Computed values

Calculations on Cl on O's site in tetragonal BaTiO3 in P4mm (on the 1b site with 2 Ti neighbours at a mean 2.05 Å) with hybrid DFT (HSE06) (remark: the perfect host is probably unstable at 0 K; the host's gap is unsure; this method missed its lab check) yield a (0/+) donor level above the valence band of 3.18 eV and a (0/+) donor level below the conduction band of 0.19 eV. With LAK on r2SCAN geometries, we obtain for an O atom (bonded to 3 Ga; 2.50 Å from the defect) at interstitial H (charge -1; as a hydroxyl; nearest metals Ga at 2.3 Å, Ga at 2.5 Å, Ga at 2.6 Å, Zn at 3.1 Å and Zn at 3.1 Å) in amorphous gallium zinc oxide with an atomic Ga:Zn ratio of 1:2 (remark: such values missed their lab check; a learned potential made the glass; metals trap two of the electrons, and in HSE06 such forms are almost never as stable as charge +1) an oxygen-17 quadrupolar coupling C_Q of 5.25 MHz. With harmonic transition-state theory on RPBE//rev-vdW-DF2, we obtain for the reaction Ni(dmap)2* → Ni(CH3N(CH3)CHCH(CH3)O)(dmap)* + H* on Ni/Si-terminated NiSi(111) precovered with 2.6 Si per nm² (1.54 nm² cell, dmap: 1-dimethylamino-2-propoxide) (remark: may be too fast, as any rise to the separated fragments isn't counted) a log10 of the forward rate coefficient in s⁻¹ at 200 °C of -10.9, a log10 of the forward rate coefficient in s⁻¹ at 300 °C of -6.8, a log10 of the forward rate coefficient in s⁻¹ at 400 °C of -3.8 and a log10 of the probability of reaction per surface impingement from the gas at 300 °C of -23.0. With PBEsol on r2SCAN+rVV10 geometries, we obtain for cerium substituting for aluminum at the 180-degree domain wall on (11-20) in wurtzite AlN (the armchair inversion boundary, charge +1, one defect per 107 Å² of wall, wall moving held flat) (remark: not checked against measurements) a ΔE‡ for motion of the undefected domain wall, same area of wall of 1.873 eV. Calculations on the third intermediate in the aqueous cleavage of the Si-N bond of Si(NH2)3-NHSi(CH3)3 (a cluster model of SiCN) by water (3 further explicit waters, in pure water, associative path; at this point: adduct) with ωB97M-V/SMD//B3LYP-D4 yield a Wiberg bond order between the central Si and the leaving N of 0.40, a q_IAO(central Si) of 1.70 e, an IAO charge on the leaving N of -0.91 e and a Si-O WBO (newly formed bond) of 0.88. Calculations on N on O's site in amorphous In-Zn oxide (In:Zn = 5:1) (at an O site originally bonded to Zn at 2.07 Å, In at 2.16 Å, In at 2.19 Å, In at 2.33 Å, Fermi level at the conduction band minimum, against ½N2 and ½O2) with DFT (r2SCAN) (remark: a learned potential made the glass; not checked against measurements, and a related check on crystals missed; one site in one model; includes a lasting rearrangement of the glass) yield a formation energy of the defect in the +1 charge state of 4.78 eV. Calculations on a surface O atom (bonded to Si, and to Al of the adsorbate; 2.2 Å below the adsorbate-free surface's top heavy atom) beside reacted AlHMe2 (split into C2H6Al (on O) and H (on Si)) on a-SiO2 functionalized with OH at 4.1 groups/nm² (coverage 0.69 per nm²) with HSE06 ΔSCF on r2SCAN+rVV10 geometries (remark: its lab check passed, but had no case like this; one small patch, and a learned potential made the glass; the surface is metastable, as it has a lower form; other products may be lower) yield an O 1s binding energy (referenced to the vacuum level of the adsorbate-free surface, calibrated to one measured line) of 536.78 eV and a ΔBE(O 1s) vs. the substrate peak of -1.39 eV. With DFT (r2SCAN), we obtain for an In atom (with a share of the trapped electrons; neighbours O at 2.12, 2.18, 2.19 and 2.27 Å; nearest metal Ga at 2.69 Å; 5.23 Å from the defect) at interstitial H (charge -1; as a hydroxyl; nearest metals Ga at 2.4 Å, Zn at 2.7 Å, In at 2.7 Å, Ga at 2.9 Å and Ga at 3.0 Å) in InGaZnO4 in the amorphous phase (remark: a learned potential made the glass; metals trap two of the electrons, and in HSE06 such forms are almost never as stable as charge +1; includes a lasting rearrangement of the glass) a defect-induced increase in the s-electron population of the atom's sphere of 0.08. Calculations on gaseous BFI (name: fluoroiodoboron) with PBE0-D3(BJ)//ωB97X-D3(BJ) yield an IE_ad of 7.52 eV. Calculations on monoclinic (P21/c) ZrO2 with Al on 6.25% of the cation sites and compensating vacancies on 1.56% of the O sites (clamped to the polar phase's (001) plane at 0% biaxial strain, in its own lowest orientation, one quasi-random Zr30Al2O63 cell) with r2SCAN+rVV10 yield a volume per cation site of 34.60 Å³ and a σ_in-plane, mean (+ tensile, − compressive) of -0.2 GPa. With RPBE//rev-vdW-DF2, we obtain for *CH3CHCH → *CH3CCH + *H on NiSi2(111) (Si-terminated) an activation barrier relative to the adsorbed reactant of 1.67 eV. With optB88-vdW//rev-vdW-DF2, we obtain for the reaction MoCp2Cl2* + SiH3* → MoCp2Cl* + SiH3Cl* on Mo(110) (remark: this method puts whole depositions too far uphill) a reaction energy at infinite separation of the adsorbed species of -2.10 eV. Calculations on an O atom (bonded to 3 Ga at 1.81 to 1.97 Å) in amorphous Ga2O3 (defect-free, quenched sample 4) with DFT (r2SCAN) (remark: such values missed their lab check; a learned potential made the glass) yield an oxygen-17 quadrupolar coupling C_Q of 5.55 MHz and a quadrupolar asymmetry of 0.61. With harmonic transition-state theory on r2SCAN+rVV10//rev-vdW-DF2, we obtain for breakdown of CH3CO already adsorbed on rhodium (111) into CH3* and CO* (remark: the same calculation in rev-vdW-DF2 missed its lab check on barriers; the slab's lower magnetic state isn't used) a log10 of the forward rate coefficient in s⁻¹ at 200 °C of 2.1, a log10 of the forward rate coefficient in s⁻¹ at 300 °C of 3.9, a log10 of the forward rate coefficient in s⁻¹ at 400 °C of 5.3 and a log10(k_rev/s⁻¹) at 300 °C, per site at unit coverages of -2.0. With r2SCAN+rVV10, we obtain for the reaction Si-N + H2O → Si-OH + H-N of one molecule with one Si-N bond in Si4O5N2 glass (at one 1.73 Å bond picked as typical, with the attacked Si bonded to 2 O and 2 N, and the leaving N to 3 Si at angles of 107° and 129° to the bond) (remark: a learned potential made the glass) a computed HOMO–LUMO gap at Γ of the initial molecule-free cell of 4.91 eV and a computed E_g(Γ) of the cell in the reactant complex of 4.70 eV. Calculations on a surface Si atom (bonded to 3 Si, and to Al of the adsorbate; 0.1 Å below the adsorbate-free surface's top heavy atom; one of 2 alike) beside reacted AlMe3 (split into C2H6Al (on Si) and CH3 (on Si)) on bare Si(100), with buckled dimers (p(2×2)) (coverage 0.85 per nm²) with PBEsol ΔSCF on r2SCAN+rVV10 geometries (remark: its lab check passed, but had no case like this; other products may be lower) yield a Si 2p3/2 binding energy (referenced to the vacuum level of the adsorbate-free surface, calibrated to one measured line) of 103.81 eV and a ΔBE(Si 2p3/2) vs. the substrate peak of -0.53 eV. With ωB97M-V/C-PCM//B3LYP-D4, we obtain for H2SO4-mediated Si–O bond hydrolysis in Si(OSiH3)F2–OSiH3 (SiO2 cluster model) in water (3 further explicit waters, etchant at 1 mol/L, its parts already together, associative path) (remark: this method missed its lab check) a Gibbs free energy of the reactant complex relative to the separated reactants at 25 °C of 30.8 kJ mol⁻¹, a relative Gibbs energy of TS1 (Si-O formation, 25 °C, separated reactants taken as zero) of 57.5 kJ mol⁻¹, a ΔG(INT1, adduct) at 25 °C relative to separated reactants of 53.9 kJ mol⁻¹, a Gibbs free energy of TS2 (2 H transfers) relative to the separated reactants at 25 °C of 57.1 kJ mol⁻¹, a relative Gibbs energy of the adduct INT2 (25 °C, separated reactants as zero) of 50.8 kJ mol⁻¹ and a free energy at 25 °C of the third activated complex (cleavage of the Si-O bond) with the separated reactants taken as zero of 60.8 kJ mol⁻¹. With hybrid DFT (HSE06), we obtain for Pt_Mo in free-standing monolayer 2H-MoTe2 (remark: such sites, shapes and spins missed their lab check) a minimum Pt–Te distance for defect charge -1 of 2.60 angstrom, a Bader charge of the Pt atom in charge state -1 of -0.57 e, a minimum Pt–Te distance for defect charge -2 of 2.59 angstrom and a Bader charge of the Pt atom in charge state -2 of -0.57 e. With scalar-relativistic CCSD(T), we obtain for the isolated neutral Ne–Ir diatomic system (lowest electronic state found, relative to the separate atoms) (remark: not checked against measurements; lacks spin-orbit coupling, which matters here; less sure, as one determinant describes the pair poorly) an interaction energy at a separation of 0.9 Å of 133.3 eV, an interaction energy at a separation of 1 Å of 84.26 eV and an interaction energy at a separation of 2.2 Å of 0.747 eV. With r2SCAN+rVV10//rev-vdW-DF2, we obtain for SiI2* → SiI* + I* on the Si-terminated tetragonal WSi2(112) surface (remark: not checked against measurements; a pose with a barely broken bond is lower) a reaction energy at infinite separation of the adsorbed species of -0.39 eV. With r2SCAN with HSE06 band edges, we obtain for Sb_{In} in wurtzite indium mononitride in P63mc, no. 186 (with the pure elements as reservoirs) (remark: an unsure finite-size correction; not checked against measurements) a formation energy for E_F in the middle of the band gap of -0.94 eV and a most stable charge state with the Fermi level at midgap of 2 e. Calculations on the breakup of the free negative ion AlBr3⁻ into AlBr2 and Br⁻ fragments with ωB97M-V//ωB97X-D3(BJ) (remark: not checked against measurements) yield a reaction energy for dissociation at 0 K of 2.38 eV. Calculations on C_{i} in m-zirconium(IV) oxide (charge +1, spin 1/2, about C1 symmetry, nucleus: O with 3 Zr at 2.02 to 2.13 Å, 2.56 Å from the atom with the most spin) with hybrid DFT (HSE06) (remark: this charge is never the stable one) yield a ¹⁷O A-tensor eigenvalue of smallest magnitude of -4.84 MHz, a ¹⁷O principal hyperfine coupling constant (middle by magnitude) of -5.29 MHz, a principal component of A(¹⁷O) with the largest absolute value of -11.9 MHz and a core-polarisation term of the isotropic ¹⁷O HFCC of 1.63 MHz. With PBE0-D3(BJ)/SMD//B3LYP-D4 with 12 explicit outer waters, we obtain for the aqueous equilibrium [TiO(OH)4]²⁻ + C2H2O4 ⇌ [TiO(C2O4)(OH)2]²⁻ + 2 H2O (ligand, in any protonation state: oxalate) (remark: not checked against measurements, and ωB97M-V/SMD's mean absolute error on binding constants is 1.8 log units) a decadic logarithm of K_eq at 25 °C of 18.5. Calculations on CCN_ads → C2_ads + N_ads on aluminum-terminated theta-phase CuAl2(001) with optB88-vdW//rev-vdW-DF2 (remark: the same calculation in rev-vdW-DF2 missed its lab check) yield an activation barrier relative to the adsorbed reactant of 1.76 eV. With DFT (PBEsol), we obtain for polar orthorhombic (Pca21) ZrO2 with Mg on 6.25% of the cation sites and compensating vacancies on 3.12% of the O sites ((111) film at 0% biaxial strain, one quasi-random Zr30Mg2O62 cell, single domain, axis 1 the long one and 3 along the polarization as counted from fluorite) (remark: not checked against measurements) an elastic stiffness coefficient c11 (Voigt notation) of 317 GPa, an elastic stiffness coefficient c22 (Voigt notation) of 363 GPa, an elastic stiffness coefficient c33 (Voigt notation) of 368 GPa, an elastic stiffness coefficient c23 (Voigt notation) of 129 GPa, an elastic stiffness coefficient c13 (Voigt notation) of 100 GPa and an elastic stiffness coefficient c12 (Voigt notation) of 140 GPa. With scalar-relativistic LDA, we obtain for the isolated neutral Li–Tl diatomic system (lowest electronic state found, relative to the separate atoms) (remark: not checked against measurements) an interaction energy at a separation of 0.125 Å of 9959.8 eV, an interaction energy at a separation of 0.15 Å of 7066.2 eV, an interaction energy at a separation of 0.2 Å of 3924.5 eV, an interaction energy at a separation of 0.25 Å of 2425.0 eV, an interaction energy at a separation of 0.3 Å of 1605.7 eV and an interaction energy at a separation of 0.35 Å of 1103.8 eV. Calculations on the isolated neutral Be–S diatomic system (lowest electronic state found, relative to the separate atoms) with scalar-relativistic LDA (remark: not checked against measurements) yield an interaction energy at a separation of 0.3 Å of 726.7 eV, an interaction energy at a separation of 0.35 Å of 512.2 eV, an interaction energy at a separation of 0.4 Å of 366.8 eV, an interaction energy at a separation of 0.45 Å of 267.0 eV, an interaction energy at a separation of 0.5 Å of 197.8 eV and an interaction energy at a separation of 0.6 Å of 114.9 eV. With ωB97M-V//ωB97X-D3(BJ), we obtain for gaseous TiH4 (name: titanium tetrahydride) (remark: not checked against measurements) a vertical ionisation energy (VIE) of 11.29 eV, a vertical first electron affinity of 1.40 eV, an electron affinity E(optimized neutral) − E(optimized anion) of 1.79 eV and a vertical detachment energy of the anion of 2.04 eV. With CCSD(T)//ωB97X-D3(BJ), we obtain for the gas-phase dissociation Si(OH)2(OEt) → Si(OH)(OEt) + OH (remark: not checked against measurements) an energy required to break the bond at T = 0 K of 3.38 eV. With hybrid DFT (HSE06), we obtain for As_P substitutional impurity in free-standing 2D black phosphorus (phosphorene) (remark: not checked against measurements) a formation energy when neutral (from solid As and black P) of 0.11 eV and a formation energy when neutral (with P from the monolayer itself and the rest from the elements) of 0.12 eV. With r2SCAN+rVV10, we obtain for tetrakis(dimethylamido)zirconium adsorbed on clean Cu(111) surface (0.88 nm² cell) (remark: crowded by its periodic images) a closest N···Cu contact, N of the molecule to Cu of the surface of 2.04 angstrom, a closest Zr···Cu contact, Zr of the molecule to Cu of the surface of 2.91 angstrom, a percentage elongation of the most stretched Zr-N bond of the adsorbate of 12 % and a Bader charge of the adsorbate of 0.05 e.